DFT results

We ran HSE06 on r²SCAN+rVV10 geometries on the α-PbO₂ phase of TiO₂ with 3 hafnium in place of titanium per 8 formula units (one quasi-random cell, stress-free) (remark: the same calculation in r2SCAN+rVV10 missed its lab check; these methods wrongly put other TiO2 phases below rutile; the α-PbO2-type cell's phonons weren't tested) and found that its energy relative to the rutile phase is -14.8 meV per formula unit.

When (Ga, W) co-doped TiO₂ in the α-PbO₂ structure (2 Ga and 1 W on Ti sites per 8 f.u.) (lowest arrangement found, stress-free) is calculated with r²SCAN+rVV10 (remark: this method missed its lab check; these methods wrongly put other TiO2 phases below rutile; the α-PbO2-type cell's phonons weren't tested), the energy relative to the rutile phase is -35.2 meV per formula unit.

When the anatase polymorph of TiO₂ with 1 In and 1 V incorporated substitutionally at Ti sites for every 8 formula units (lowest arrangement found, stress-free) is calculated with HSE06 on r²SCAN+rVV10 geometries (remark: the same calculation in r2SCAN+rVV10 missed its lab check; these methods wrongly put other TiO2 phases below rutile), the energy relative to the rutile phase is -62.2 meV per formula unit.

When α-PbO2-type TiO2 with 1 In for Ti and 1 Ta for Ti in 8 formula units (lowest arrangement found, stress-free) is calculated with HSE06 on r²SCAN+rVV10 geometries (remark: the same calculation in r2SCAN+rVV10 missed its lab check; these methods wrongly put other TiO2 phases below rutile; the α-PbO2-type cell's phonons weren't tested), the energy relative to the rutile phase is -28.5 meV per formula unit.

When an anatase TiO₂ supercell of 16 formula units with 1 Ti replaced by Ca and 1 O vacancy (lowest arrangement found, stress-free) is calculated with r²SCAN+rVV10 (remark: this method missed its lab check; the rutile cell can't hold a distortion that may lower it; these methods wrongly put other TiO2 phases below rutile), the energy relative to the rutile phase is -31.8 meV per formula unit.